Within PBEsol, YSn3 (Fm-3m) (at 1 GPa) is found to have a density of states N(E) averaged over approximately EF ± 0.2 eV of 0.703 states/eV per atom and a mean Fermi velocity ⟨vF⟩ of 6.133 10⁵ m/s.